First-principles data

Crystal	Symmetry	System	Functional	Volume [Å³ per atom]
Fe11Mn9Ge12	Amm2, orthorhombic	-	r²SCAN	13
ZnPt2Ru3O12	Cmm2	-	r²SCAN	11
Na2LiBiO4	P2/c	-	r2SCAN+rVV10	12
Cu2HfAs2	P-3m1, trigonal	-	r²SCAN	17
Nb4Zr4AgLi11Te8O48	P1, triclinic	-	r2SCANh	11
Hf2N	P-3m1, trigonal	-	r²SCAN	16
MoCuCsTe4	I-4, tetragonal	-	r2SCAN+rVV10	34
Co4Mn3Ge6	Cmm2, orthorhombic	-	r²SCAN	13
LaTeF	P4/nmm, tetragonal	-	r2SCAN+rVV10	23
Ir2Ga2Sn	Pcca	-	r²SCAN	17
Ta2N3	P63/mmc	-	r²SCAN	13
Ti9Hf2SbO24	P2, monoclinic	-	HSEsol	10
SnZnCuLiS4	I-4, tetragonal	-	r2SCAN+rVV10	20
VCuO4	C2/c, monoclinic	-	r2SCAN+U	12
YLuCaO4	Pnma, orthorhombic	-	r²SCAN	14
IrSnBr5	P21/c, monoclinic	ISPIN = 1	r²SCAN	35
TaRhBa2O6	Fm-3m, cubic	-	r²SCAN	13
IrPt4NiCu4Te11I4	C2/m, monoclinic	-	r2SCAN+rVV10	26
Ba3Ru2O9	R-3c	-	r²SCAN	14
FeScP	Pnma, orthorhombic	-	r²SCAN	14
AuFe5Mn2N7	R3m, rhombohedral	-	r²SCAN	11
Mn4Fe(OH)10F9·2H2O	P1	-	r2SCAN+rVV10	10
NiCuTeSe3O10	P1, triclinic	-	r2SCAN+U+rVV10	13
Mg2SeS	P-6m2, hexagonal	-	r²SCAN	19
Ba5AcZn2Ta4O18	P2/m	-	r²SCAN	14
Ta2BeBi2O9	Cc, monoclinic	-	r²SCAN	13
BaSr2RhPd2B3N3	P-4m2	-	r²SCAN	15
Ag2Sr5Li3Te5F5	P2/c, monoclinic	-	HSE	22
Hf8N5	P-4m2, tetragonal	-	r²SCAN	14
Re2CrN2	Pbcm, orthorhombic	-	r²SCAN	10
FeMn3Si4	R3, rhombohedral	-	r²SCAN	12
Al12Nb	Im-3, cubic	-	r²SCAN	17